LAK on r2SCAN geometries predicts that an O atom (bonded to 2 Ga and 1 Zn; 3.60 Å from the defect) at interstitial H (charge +1; as a hydroxyl; nearest metals Ga at 2.4 Å, Ga at 2.5 Å, Ga at 2.9 Å, Ga at 3.0 Å and Ga at 3.0 Å) in amorphous Ga-Zn-O with Ga:Zn = 5:1 (remark: such values missed their lab check; a learned potential made the glass) has a C_Q(¹⁷O) of 4.37 MHz.
LAK with a full core hole on r2SCAN geometries predicts that an O atom (neighbours Zn at 2.00 Å (which has 4 O), In at 2.13 Å (5 O), In at 2.19 Å (6 O), In at 2.20 Å (5 O)) in amorphous In-Zn-O with In:Zn = 1:2 (quenched, defect-free, sample ID 4, 1 eV broadening applied, energy calibrant: measured ZnO peak) (remark: not checked against measurements; a learned potential made the glass) has an O K-edge absorption cross section at the 1st of 3 peaks of 1.14 Mb, an O K-edge absorption cross section at the 2nd of 3 peaks of 0.65 Mb and a maximum cross-section of the 3rd of 3 peaks in the O K-edge absorption spectrum of 0.65 Mb.
HSE06//r2SCAN+rVV10 predicts that GaN(10-10), with one NH2 on each top Ga and one H on each top N, after replacing 4.1 NH2 per nm² by Cl (0.99 nm² cell) has a highest occupied state of the slab's upper half relative to the vacuum level of -6.64 eV and a conduction band edge of the slab's upper half on the absolute (vacuum) scale of -2.93 eV.
r2SCAN + harmonic transition-state theory predicts that Bᵢ diffusion in VSi₂ [P6₂22] (in the direction of most rapid transport, [001]) (remark: not checked against measurements; most of the impurity would be trapped at vacancies, so a measured diffusivity would be lower; reaching this path from the most stable site may cost more) has a log₁₀ D (D in m²/s) at 100 °C of -38.4, a log₁₀ D (D in m²/s) at 400 °C of -23.8, a log₁₀ D (D in m²/s) at 800 °C of -17.1, an effective activation energy of diffusivity, −kB d(ln D)/d(1/T), at 400 °C of 2.43 eV and a log₁₀[D₀/(m² s⁻¹)] at 400 °C of -5.7.
DD-r2SCAN predicts that interstitial H next to interstitial O in monoclinic HfO2 [P21/c] (net spin 1 μB at charge +2 and 0 μB at charge +1, in a metastable form at charge +2) (remark: the pair isn't bound at some charges; one charge is only metastable; such values missed their lab check) has a vertical emission energy for recombination of a conduction band electron with the defect in charge state +2 of 4.73 eV.
rev-vdW-DF2 predicts that the reaction Ru(CH3)Cp(CO)2* + H* → RuCp(CO)2* + CH4* on Ru(0001) precovered with 10.1 H per nm² (1.59 nm² surface supercell) (remark: the search may have missed a lower arrangement of the layer) has a Ru-C bond length in the transition state (breaking bond) of 2.27 Å, a C-H bond length in the transition state (forming bond) of 1.62 Å, a transition-state imaginary-mode wavenumber with immobile slab atoms, sign dropped of 502 1/cm, a transition-state net Bader charge of the adsorbate of -0.62 e and a ΔZPE‡ (forward) of -0.07 eV.
ωB97M-V//ωB97X-D3(BJ) predicts that gas-phase Cu(dmap)2 + OH ⟶ Cu(CH₃N(CH₃)CH₂C(CH₃)O)(dmap) + H₂O (dmap: 1-dimethylamino-2-propoxide) (remark: this method missed its lab check on transition metals' reaction enthalpies) has a ΔHr(T = 298 K) of -219.0 kJ mol⁻¹, a ΔG_rxn (100 °C, 1 bar) of -227.1 kJ mol⁻¹, a ΔG_rxn (200 °C, 1 bar) of -228.9 kJ mol⁻¹, a ΔG_rxn (300 °C, 1 bar) of -230.7 kJ mol⁻¹ and a ΔG_rxn (400 °C, 1 bar) of -232.4 kJ mol⁻¹.
r2SCAN gives an N dangling bond (backed by two Si and one Ga) with added H near the interface of Si3N4 on the polar faces of Al0.25Ga0.75N (1.4 Å into the amorphous Si3N4 from interface 1, the metal face, (0001), of Al0.25Ga0.75N against Si3N4) (remark: one site in one model; one charge is only metastable; the glass itself may hold the carrier; a lower structure may be missing; the defect moves or rebonds away from this site; the carrier is trapped on other atoms nearby; the same calculation in HSE06 missed its lab check) an energy of the +1/0 transition level relative to the valence-band edge of Al₀.₂₅Ga₀.₇₅N of 0.43 eV.
HSE06 on r2SCAN geometries predicts that an O atom (of a hydroxyl; neighbours Zn at 1.91 Å (which has 5 O), In at 2.15 Å (6 O), In at 2.59 Å (6 O); H at 0.999 Å; 1.0 Å from the defect) at interstitial H (charge -1; as a hydroxyl; nearest metals Zn at 2.3 Å, In at 2.4 Å, In at 2.5 Å, In at 3.0 Å and In at 3.2 Å) in amorphous 3:1:1 indium-gallium-zinc oxide (remark: such values missed their lab check; a learned potential made the glass; it may ionize in a larger cell; metals trap two of the electrons, and in HSE06 such forms are almost never as stable as charge +1; the sign means little, as η is near 1) has a C_Q(¹⁷O) of 4.11 MHz and an electric field gradient asymmetry parameter of 0.99.
LAK on r2SCAN geometries predicts that an O atom (bonded to 1 In, 1 Ga and 1 Zn; 2.98 Å from the defect) at interstitial H (charge -1; as a hydroxyl; nearest metals Zn at 2.5 Å, In at 2.6 Å, In at 2.7 Å, In at 2.7 Å and In at 2.7 Å) in amorphous InGaZnO4 (cooled at 3 K/ps) (remark: such values missed their lab check; a learned potential made the glass; metals trap two of the electrons, and in HSE06 such forms are almost never as stable as charge +1; includes a lasting rearrangement of the glass) has a C_Q(¹⁷O) of 4.89 MHz.
harmonic transition-state theory on r2SCAN+rVV10//rev-vdW-DF2 gives the reaction Al(CH3)2Cl* → Al(CH3)2* + Cl* on Al/Sc-terminated Al3Sc(111) precovered with 7.7 Br per nm² (1.16 nm² cell) (remark: the same calculation in rev-vdW-DF2 missed its lab check on clean surfaces' barriers; the saddle has no imaginary mode on a rigid slab; the saddle is mainly another motion than the bond's breaking; may be too fast, as any rise to the separated fragments isn't counted) a log10 of the forward rate coefficient in s⁻¹ at 200 °C of -0.1, a log10 of the forward rate coefficient in s⁻¹ at 300 °C of 1.8 and a log10 of the forward rate coefficient in s⁻¹ at 400 °C of 3.1.
r2SCAN predicts that MoSi₂ [P6₂22] (C40, tension ∥ [10-10], all other σij = 0) (remark: treated as a metal, though r2SCAN gives it a small gap) has a true tensile stress σ at ε = 1% of 3.82 GPa, a true tensile stress σ at ε = 2.5% of 8.93 GPa, a true tensile stress σ at ε = 5% of 15.6 GPa, a true tensile stress σ at ε = 7.5% of 20.5 GPa, a true tensile stress σ at ε = 10% of 23.8 GPa and a true tensile stress σ at ε = 12.5% of 25.6 GPa.